DFT results

formula & symmetry & system & functional & remark & result \\
\hline
4H-SiC & - & point defect Ir_Si, 4H polytype, charge -1, spin 1, on the hexagonal site of Si, about Cs symmetry, nucleus: Si with 4 C at 1.84 to 1.89 Å, 3.12 Å from the atom with the most spin & PBEsol on HSE06 geometries & the ground state is unsure & net spin on the atom (in its Voronoi cell) 0.025 electrons \\
monoclinic HfO2 & - & Cu_i-Mg_Hf associate, charge 0, spin 1/2, about C1 symmetry, nucleus: Hf with 7 O at 2.00 to 2.28 Å, 3.77 Å from the atom with the most spin & r2SCAN on HSE06 geometries & - & net spin on the atom (in its Voronoi cell) 0.003 electrons \\
α-Al2O3 & - & Y_Al-Mg_Al associate, charge +2, spin 3/2, about C1 symmetry, nucleus: Y with 8 O at 2.07 to 3.00 Å, part of the defect, 3.05 Å from the atom with the most spin & DD-PBE0 on HSE06 geometries & - & net spin on the atom (in its Voronoi cell) 0.014 electrons \\
Si & - & Pt_Si-Bi_Si associate, charge 0, spin 1/2, about Cs symmetry, nucleus: Si with 3 Si at 2.34 Å and 1 Bi at 2.63 Å, 4.43 Å from the atom with the most spin & HSE06 & the ground state is unsure & net spin on the atom (in its Voronoi cell) 0.062 electrons; net s spin on the atom (in its PAW sphere) 0.002 electrons; net p spin on the atom (in its PAW sphere) 0.022 electrons; net d spin on the atom (in its PAW sphere) 0.001 electrons \\
A-type La2O3 & - & point defect Co_La, charge +2, spin 3, about Cs symmetry, nucleus: Co with 4 O at 1.79 to 1.84 Å, part of the defect and with the most spin & DD-PBE0 on HSE06 geometries & a lower, rearranged state exists & net spin on the atom (in its Voronoi cell) 3.222 electrons \\
HfSiO4 & #141 & V_O-Ti_Hf associate, charge +1, spin 1/2, about Cs symmetry, nucleus: O with 1 Si at 1.62 Å, 1 Hf at 2.09 Å and 1 Ti at 2.16 Å, 2.16 Å from the atom with the most spin, mean of 2 alike & r2SCAN on HSE06 geometries & - & net spin on the atom (in its Voronoi cell) 0.007 electrons \\
ordered Hf0.5Zr0.5O2 & #7 & Y_Hf-Ga_Hf associate, polar orthorhombic phase, Hf and Zr in alternate (001) planes, charge -1, spin 1/2, about C1 symmetry, nucleus: Ga with 6 O at 1.95 to 2.10 Å, part of the defect, 1.95 Å from the atom with the most spin & DD-PBE0 on HSE06 geometries & a lower, rearranged state exists & net spin on the atom (in its Voronoi cell) -0.011 electrons \\
monoclinic ZrO2 & - & H_i-Sc_Zr associate, charge -1, spin 1/2, about C1 symmetry, nucleus: Zr with 7 O at 2.13 to 2.26 Å, with the most spin & r2SCAN on HSE06 geometries & this charge is never the stable one & net spin on the atom (in its Voronoi cell) 0.304 electrons \\
Ge & - & point defect Mg_Ge, at the measured lattice, charge -1, spin 1/2, about Cs symmetry, nucleus: Ge with 3 Ge at 2.42 Å and 1 Mg at 2.57 Å, with the most spin & HSE06 & not fully relaxed; probably depends on the cell's size; sensitive to the k-mesh & net spin on the atom (in its Voronoi cell) 0.214 electrons; net s spin on the atom (in its PAW sphere) 0.008 electrons; net p spin on the atom (in its PAW sphere) 0.123 electrons; net d spin on the atom (in its PAW sphere) 0.002 electrons \\
C-type Y2O3 & - & Ca_Y-Ca_Y associate, charge -1, spin 1/2, on the Y site with 6 O at a mean 2.28 Å and the Y site with 6 O at a mean 2.28 Å, about C1 symmetry, nucleus: Y with 6 O at 2.23 to 2.32 Å, 2.32 Å from the atom with the most spin & HSE06 & this charge is never the stable one & net spin on the atom (in its Voronoi cell) -0.009 electrons; net s spin on the atom (in its PAW sphere) -0.002 electrons; net p spin on the atom (in its PAW sphere) -0.006 electrons; net d spin on the atom (in its PAW sphere) -0.011 electrons; net f spin on the atom (in its PAW sphere) 0.001 electrons \\
wurtzite AlN & P63mc & Ca on Al's site next to Zr on Al's site, charge +1, spin 1/2, about C1 symmetry, nucleus: Ca with 5 N at 2.16 to 2.76 Å, part of the defect, 2.19 Å from the atom with the most spin & HSE06 & - & net spin on the atom (in its Voronoi cell) 0.048 electrons; net s spin on the atom (in its PAW sphere) 0.005 electrons; net p spin on the atom (in its PAW sphere) 0.015 electrons; net d spin on the atom (in its PAW sphere) 0.031 electrons \\
GaP & - & V_Ga-O_P associate, charge -1, spin 1/2, about C1 symmetry, nucleus: P with 4 Ga at 2.36 to 2.41 Å, 3.97 Å from the atom with the most spin & DD-PBE0 on HSE06 geometries & - & net spin on the atom (in its Voronoi cell) 0.040 electrons \\
rutile SnO2 & #136 & V_O-Ga_Sn associate, charge +2, spin 1/2, about Cs symmetry, nucleus: Sn with 6 O at 2.04 to 2.10 Å, 4.85 Å from the atom with the most spin, mean of 2 alike & PBEsol on HSE06 geometries & - & net spin on the atom (in its Voronoi cell) -0.001 electrons \\
zinc-blende Si0.5Ge0.5 & #216 & O_i-P_Ge associate, an ordered alloy, charge 0, spin 1/2, about Cs symmetry, nucleus: Si with 1 P at 2.31 Å and 3 Ge at 2.39 to 2.41 Å, 2.31 Å from the atom with the most spin & r2SCAN on HSE06 geometries & this charge is never the stable one; probably depends on the cell's size; sensitive to the k-mesh & net spin on the atom (in its Voronoi cell) 0.052 electrons \\
ZrSiO4 & #141 & V_O-V_O associate, charge -3, spin 1/2, about C1 symmetry, nucleus: Zr with 6 O at 2.13 to 2.72 Å and 1 Zr at 3.09 Å, 3.09 Å from the atom with the most spin & DD-PBE0 on HSE06 geometries & - & net spin on the atom (in its Voronoi cell) 0.195 electrons \\
GaAs & - & point defect Ag_Ga, charge -1, spin 1/2, about C1 symmetry, nucleus: As with 4 Ga at 2.46 to 2.47 Å, 3.96 Å from the atom with the most spin & DD-PBE0 on HSE06 geometries & sensitive to the k-mesh & net spin on the atom (in its Voronoi cell) 0.041 electrons \\